DFT results

Zr6N5O (0 1 0) surface (C2/m, #12), 4.8 Å thin film; DFT (PBEsol); work function φ: 3.54 eV
Nb3Fe3SO11 (P1, #1), near configuration; DFT (PBEsol) (remark: not the ground state; doubtful: the cells may differ in a second way, such as a distortion that only some of them made, so their differences needn't come from the stated change); pair interaction energy (negative = attractive): -0.595 eV
Ga4MgSr (P6/mmm, #191); DFT (PBEsol); minimum optical phonon frequency ω_min at the Γ point (imaginary modes negative): 70.87 cm^-1
TaVC2 (1 0 0) surface (C2/m, #12), 19.4 Å thin film; DFT (PBEsol); electronic density of states near the Fermi level (within about 0.2 eV): 0.417 states/eV per atom
InAu3Sc2 (10-10) surface (P-3m1, #164), 4.1 Å thin film; r2SCAN+SOC; electronic density of states near the Fermi level (within about 0.2 eV): 0.746 states/eV per atom
OsLaRa2O6 (Fm-3m, #225); GAM (remark: not the ground state); maximum site-projected spin moment: 2.038 μB
FeB2O4 (C2/c, #15); PBEsol+DMFT (remark: not the ground state); long-time d-shell moment in the paramagnet (maximum over sites): 3.875 μB; largest instantaneous d-shell magnetic moment: 3.891 μB
Ga3Pd2Mg2 (0 0 1) surface (C2/m, #12), 6.2 Å thin film; WC; work function φ: 4.08 eV
SnCuNb (0 1 0) surface (Pnma, #62), 7.8 Å thin film; HSE06 hybrid DFT; electronic density of states near the Fermi level (within about 0.2 eV): 0.373 states/eV per atom
NiFeTi4 (1 0 1) surface (P4/mmm, #123), 11.3 Å thin film; HSE06 hybrid DFT; electronic density of states near the Fermi level (within about 0.2 eV): 0.643 states/eV per atom
GaNi9Sc2 (P4/mmm, #123), Cu_{Ni} (site 3 of 4), 1/36 substitution; DFT (PBEsol); electron spin polarization in an energy window around E_F: -20.32 %
TiTaC2 (P-3m1), (10-10) surface, 3.6 Å film; r2SCAN meta-GGA; nearest-neighbor distance averaged over all atoms: 2.054 angstrom; slab thickness between the outermost nuclei: 2.346 angstrom; minimum nearest-neighbour distance: 2.025 angstrom